Simulation summary

When Be_i migration in cubic scandium oxide (Ia-3, No. 206) (path: the lowest for long-range travel, charge +2) is calculated with r²SCAN (remark: not checked against measurements), the E_m(ΔV/V_0 = -1.5%, hydrostatic strain) is 1.557 eV, the E_m(ΔV/V_0 = +1.5%, hydrostatic strain) is 1.737 eV, the lowest migration barrier over all orientations under -2% biaxial strain in the (001) plane is 1.442 eV, the migration energy at -1% strain under uniaxial stress along [110], most favorable orientation is 1.568 eV and the migration energy at +1% strain under uniaxial stress along [110], most favorable orientation is 1.664 eV.
We ran r²SCAN on N_i migration in theta-alumina (path: the lowest for long-range travel along one line, charge -1) (remark: not checked against measurements) and found that its E_m(ΔV/V_0 = -1.5%, hydrostatic strain) is 0.888 eV, its E_m(ΔV/V_0 = +1.5%, hydrostatic strain) is 0.943 eV, its activation energy for migration under -2% biaxial strain in the (001) plane is 0.779 eV, its activation energy for migration under +2% biaxial strain in the (001) plane is 1.062 eV, its diffusion barrier under uniaxial [100] loading, strain -1% is 0.862 eV and its diffusion barrier under uniaxial [100] loading, strain +1% is 0.969 eV.
We ran r²SCAN on Sn migration by the interstitial mechanism in zinc-blende InP (F-43m) (path: the lowest for long-range travel, charge 0) (remark: a rival form or path lies close; this method missed its lab check) and found that its E_m(ΔV/V_0 = -1.5%, hydrostatic strain) is 0.839 eV, its E_m(ΔV/V_0 = +1.5%, hydrostatic strain) is 0.838 eV, its lowest migration barrier over all orientations under -2% biaxial strain in the (001) plane is 0.984 eV, its lowest migration barrier over all orientations under +2% biaxial strain in the (001) plane is 0.862 eV, its migration energy at -1% strain under uniaxial stress along [110], most favorable orientation is 0.911 eV and its migration energy at +1% strain under uniaxial stress along [110], most favorable orientation is 0.863 eV.
When Ni_i migration in HfSiO4 (hafnium silicate) (I4_1/amd, No. 141) (path: the lowest for long-range travel along one line, charge 0) is calculated with r²SCAN (remark: not checked against measurements), the E_m(ΔV/V_0 = -1.5%, hydrostatic strain) is 0.178 eV, the E_m(ΔV/V_0 = +1.5%, hydrostatic strain) is 0.169 eV, the activation energy for migration under -2% biaxial strain in the (001) plane is 0.232 eV, the activation energy for migration under +2% biaxial strain in the (001) plane is 0.122 eV, the migration energy at -1% strain under uniaxial stress along [100], most favorable orientation is 0.212 eV and the migration energy at +1% strain under uniaxial stress along [100], most favorable orientation is 0.181 eV.